DFT results

crystal	symmetry	method	enthalpy of mixing ΔH_mix from the Pm-3m end members PdCu and PdAg [meV atom⁻¹]
Pd-Cu-Ag compound Pd3CuAg2	P-3m1, trigonal	RPA@r²SCAN	38.41